AuCl6Cu [R-3, no. 148] by LMBJ (remark: doubtful: the gap is so narrow that the bands may be inverted) -> hole mass (harmonic mean over directions) 0.444 m_e
C10H8BrN3O2 [P2_1/m, no. 11], +1% biaxial strain in the (001) plane by r²SCAN+D3(BJ) (remark: doubtful: the k-points may have missed a band edge, or a crossing of bands) -> hole mass (harmonic mean over directions) 4.927 m_e
CaO6SeZr [P312, no. 149], -1.6% biaxial strain in the (11-20) plane by HSE06 (remark: doubtful) -> hole mass (harmonic mean over directions) 5.030 m_e
Sr2LuO3F [P4/nmm] by optPBE-vdW -> hole mass (harmonic mean over directions) 1.343 m_e
Ge2H2S3 [R-3, no. 148], +1.5% biaxial strain in the (0001) plane, other dimensions held by rev-vdW-DF2 (remark: doubtful: two programs disagree under rev-vdW-DF2) -> hole mass (harmonic mean over directions) 5.926 m_e
ZrTi3Pt4In2Sb2 [C2] by r2SCAN -> hole mass (harmonic mean over directions) 0.701 m_e
ZnO [R3m] by PBEsol+D3 -> hole mass (harmonic mean over directions) 0.424 m_e; vs measured: ZnO (wurtzite, P63mc): hole mass = 0.59 m_e
BaLa2SnO6 [R-3] by LDA -> hole mass (harmonic mean over directions) 1.081 m_e
La3TiO4Cl5 [Pnma], -3% biaxial strain in the (100) plane by r2SCAN -> hole mass (harmonic mean over directions) 0.942 m_e, energy relative to the unstrained cell 15.06 meV/atom, mean in-plane stress, positive in tension -4.250 GPa
Al3Ga5SSe7 [P3m1, no. 156], at 0.5 GPa by r2SCAN -> hole mass (harmonic mean over directions) 0.630 m_e
Al7As3P2Sb2 [Cm, no. 8] by r2SCAN -> hole mass (harmonic mean over directions) 0.311 m_e
CuAlSnSe4 [Imma] by r2SCAN (remark: doubtful) -> hole mass (harmonic mean over directions) 0.587 m_e
Y3ScO6 [R-3], +2.25% biaxial strain in the (10-10) plane, other dimensions held by PBEsol (remark: doubtful) -> hole mass (harmonic mean over directions) 1.559 m_e
monoclinic CaGe2O5, +2.4% biaxial strain in the (100) plane, other dimensions held by PBEsol -> hole mass (harmonic mean over directions) 2.829 m_e, energy relative to the unstrained cell 12.78 meV/atom, mean in-plane stress, positive in tension 7.561 GPa
AlGa3Se3Te [P3m1, no. 156], at 2 GPa by r²SCAN+D3(BJ) -> hole mass (harmonic mean over directions) 0.287 m_e
Lu6O12Te [R-3, no. 148] by MS2 -> hole mass (harmonic mean over directions) 2.118 m_e